GGA-PBE predicts that rhombohedral Ge3Si3N8 (R-3m) has a theoretical energy gap of 2.68 eV.

PBE0@PBE gives monoclinic GaHgS2Cl (P2/m) a theoretical energy gap of 2.23 eV.